Simulation summary

With PBEsol on HSE06 geometries, we obtain for Cl on C's site next to interstitial N in 4H-SiC (P63mc) (4H polytype, charge -1, spin 1/2, on the hexagonal site of C, about Cs symmetry, nucleus: C with 4 Si at 1.88 to 1.89 Å, 3.54 Å from the atom with the most spin, mean of 2 alike) an isotropic ¹³C hyperfine coupling constant of 29.9 MHz, an axial component b of the carbon-13 hyperfine tensor (A∥ = a + 2b) of 0.19 MHz and a ∫(ρ↑ − ρ↓) dV over the atom's Voronoi cell of 0.006 electrons.